Calculated properties

Calculations on a freestanding 0.84 nm thick membrane with (110) surface orientation, made of ZrSi2 (zirconium disilicide) (space group Cmcm) (14 atomic layers, both faces Si-terminated and cut 0.37 Å above the next Si layer, 300 K, current along [001], by projection on atomic spheres) with r2SCAN yield a fraction of the ballistic conductance carried by layer 1 from the top (Si) of 7.9 %, a fraction of the ballistic conductance carried by layer 2 from the top (Si) of 5.7 %, a fraction of the ballistic conductance carried by layer 3 from the top (Si) of 8.0 %, a fraction of the ballistic conductance carried by layer 4 from the top (Zr) of 11.2 %, a fraction of the ballistic conductance carried by layer 5 from the top (Zr) of 11.4 % and a fraction of the ballistic conductance carried by layer 6 from the top (Si) of 4.0 %.

With rev-vdW-DF2//r2SCAN+rVV10, we obtain for the etch step *AlCl2 + HCl(g) → *AlCl2-Cl + H (on 1 Cl) (HCl splitting its H-Cl bond; once the site has reacted with 2 HCl) on bare (1-102)-oriented α-Al2O3 surface (1.22 nm² cell) (remark: not checked against measurements; a lower path may exist; other bonds change too; the product isn't quite the equation's) a reverse activation barrier of 0.35 eV.

Calculations on a single Cr adatom on TiN(111), with a full layer of O in the places of the next N with r2SCAN+rVV10 (remark: this method missed its lab check on metal adatoms; an idealized termination) yield an energy of adsorption from the free atom (negative for stable adsorption) of -2.281 eV.

Calculations on Rh interstitial in a-Al2SiO5 (charge -1, Fermi level at mid-gap, mean over cells' lowest sites) with PBEsol on r2SCAN geometries (remark: not checked against measurements; a learned potential made the glass) yield a solution energy referenced to bulk Rh of 3.70 eV and an insertion energy relative to an isolated Rh atom of -2.98 eV.

With HSE06, we obtain for a Nb-for-Mg substitution (Nb_Mg) in MgO (magnesium monoxide) (charge +2, spin 1/2, about D4h symmetry, nucleus: O with 6 Mg at 2.05 to 2.12 Å, 4.7 Å from the atom with the most spin, mean of 8 alike) an isotropic hyperfine interaction with the oxygen-17 nucleus of -0.69 MHz, an A_dip(¹⁷O) (A∥ = A_iso + 2A_dip) of -0.24 MHz, a ¹⁷O quadrupole coupling constant of -0.08 MHz, a site spin magnetisation (Voronoi-cell integration) of 0.001 electrons and a p-projected spin magnetization within the atom's PAW sphere of 0.001 electrons.

With r2SCAN, we obtain for an As-for-Te substitution next to a P-for-Te substitution (As_Te–P_Te) in CdTe (cadmium(II) telluride) (charge +2, C1 symmetry, further mode above the host's phonon bands: the 4th highest of 4 calculated, largest on a Te with 4 Cd as neighbours) (remark: the defect has a further local mode, which wasn't calculated) a harmonic vibrational frequency of 170 1/cm.

Calculations on the transition state for the gas-phase ligand-exchange reaction ZnCl2 + SiH(CH3)3 → ZnHCl + SiCl(CH3)3 (singlet path) with ωB97X-D3(BJ) yield a Zn-Cl distance (breaking bond) of 2.26 Å, a Mayer bond order of the breaking Zn–Cl bond of 0.63, a Si-H distance (breaking bond) of 1.79 Å, a Mayer bond order of the breaking Si–H bond of 0.37, a r(Zn–H) for the bond being formed of 1.62 Å and a Zn–H Mayer bond order (forming bond) of 0.57.

Calculations on the reaction Co(CO)2* → Co(CO)* + CO* on Al/Co-terminated CoAl(110) precovered with 5.5 AlCl per nm² (0.91 nm² cell) with r2SCAN+rVV10//rev-vdW-DF2 (remark: this method puts whole depositions too far uphill; the layer rearranges into a higher form than its reference, and a lower one may exist; the slab's lower magnetic state isn't used) yield a reaction energy for separately adsorbed reactants and products of -0.36 eV.

With ωB97M-V/SMD//B3LYP-D4, we obtain for HF attack on an In(NH2)2(NH3)-NHIn(NH2)2(NH3) cluster representing InN with In–N bond rupture in aqueous medium (3 further explicit waters, etchant at 1 mol/L, a path on which the metal first binds the new group) (remark: this method missed its lab check; includes the metal's uptake of water; the metal may hold too few waters; forms with a further bridge, which can be much lower, were left out) a ΔE_elec of the reactant complex vs. separated reactants of -321.0 kJ mol⁻¹, a ΔE‡_el (separated reactants → TS1, In-F bond formation) of -302.8 kJ mol⁻¹, a reaction intermediate electronic energy (bond not yet cleaved, incoming non-water group coordinated to the metal, zero at infinitely separated reactants) of -315.2 kJ mol⁻¹, an electronic energy of TS2 (In-N bond cleavage) relative to the separated reactants of -263.7 kJ mol⁻¹ and a product complex (PC) electronic energy relative to infinitely separated reactants of -289.0 kJ mol⁻¹.

With r2SCAN, we obtain for Ni on B's site in BN (space group F-43m) (net spin 3 μB at charge 0 and 2 μB at charge -1) (remark: such values missed their lab check) a Franck–Condon shift d_FC in charge state 0, from the geometry of charge state -1 of 0.42 eV, a Huang–Rhys factor on the q = 0 potential energy surface, starting from the q = -1 structure of 5.2, an energy of the effective phonon mode at charge 0, 1D configuration coordinate for the 0/-1 transition of 64 meV, a Franck–Condon shift d_FC in charge state -1, from the geometry of charge state 0 of 0.44 eV, a Huang–Rhys factor on the q = -1 potential energy surface, starting from the q = 0 structure of 5.3 and an energy of the effective phonon mode at charge -1, 1D configuration coordinate for the 0/-1 transition of 66 meV.

Calculations on YCoSi2 (space group Cmcm) with r2SCAN (remark: not checked against measurements) yield a square of the intraband plasma energy along the a axis of 25.2 eV², a squared Drude plasma frequency (ħω_p)² along b of 7.98 eV² and a square of the intraband plasma energy along the c axis of 33.3 eV².

With HSE06, we obtain for P_Si near the SiO2/Si3N4 interface (0.9 Å into the amorphous SiO2 from interface 2, at a site bonded to 1 N + 3 O) (remark: one site in one model; this method missed its lab check; includes rebonding) a mass-weighted atomic displacement on charge capture or emission, ΔQ (+1/-1) of 10.3 amu^½ Å.